thermal (non-plasma) ALD of MoSi2 on the Mo/Si-terminated tetragonal MoSi2(110) surface, MoCl4 first, then SiH4, doses: 10 Pa for 2 s then 100 Pa for 10 s, with 5 s purges by a mean-field microkinetic model on rev-vdW-DF2 (worse than guessing on published processes) (remark: this model missed its lab check; self-limited growth; the amount may depend on the film's assumed reach) => net Mo growth per cycle (300 °C) 18 atoms/nm², net Si growth per cycle (300 °C) 35 atoms/nm², net Mo growth per cycle (400 °C) 26 atoms/nm², net Si growth per cycle (400 °C) 53 atoms/nm²
thermal ALD of Mo on Mo(321) using Mo(CO)6 and H2O, doses: 10 Pa for 2 s then 100 Pa for 10 s, with 5 s purges by a mean-field microkinetic model on RPBE//rev-vdW-DF2 (worse than guessing on published processes) (remark: this model missed its lab check; every site acts as a step edge in the model; the model has no sink for the precursor's carbon, so any that stays limits growth; saturation is unsure, as dense layers rebuild the surface; unlimited, CVD-like growth from an endless supply of gas, with solid C favoured; the precursor alone deposits more if its residues can form a compound) => net Mo growth per cycle (100 °C) 1.5 atoms/nm²